DFT results

formula; symmetry; system; method; work function Φ [eV]
trigonal MgV2Ru3; #164; (10-12)-oriented surface; r2SCAN meta-GGA; 4.64
orthorhombic Sc2Pt; #62; (2 0 1)-oriented surface; r2SCAN meta-GGA; 3.08
orthorhombic La3CuSn2; #62; (2 0 1)-oriented surface; r2SCAN+rVV10; 3.34
triclinic Cu2C3S3; #2; (1 1 1)-oriented surface; r2SCAN meta-GGA; 5.13
trigonal Bi2SbTe3; #164; (0001)-oriented surface; r2SCAN+rVV10; 4.51
IrBi2; P21/c; (11-1) surface; r2SCAN+rVV10; 4.05
orthorhombic Mg3Pd3Zn2; #71; (1 1 4)-oriented surface; r2SCAN meta-GGA; 4.20
orthorhombic V5GaC2; #71; (0 1 0)-oriented surface; r2SCAN meta-GGA; 3.61
orthorhombic Fe4Ni; #69; (0 1 0)-oriented surface; r2SCAN meta-GGA; 4.78
cubic RuSn; #221; (1 1 0)-oriented surface; r2SCAN meta-GGA; 4.63
Sc2Au; Pnma; (010) surface; r2SCAN meta-GGA; 3.63
hexagonal TmFe2Al; #194; (11-24)-oriented surface; r2SCAN meta-GGA; 3.77
Ti2Ni2Ga; P42/mnm; (212) surface, no spin; r2SCAN meta-GGA; 4.25
hexagonal MgMoB4; #191; (0001)-oriented surface; r2SCAN+rVV10; 4.04
trigonal Sc3Ni2Ir; #164; (11-20)-oriented surface; r2SCAN+rVV10; 3.87
hexagonal HfZr3; #191; (40-41)-oriented surface; r2SCAN meta-GGA; 3.17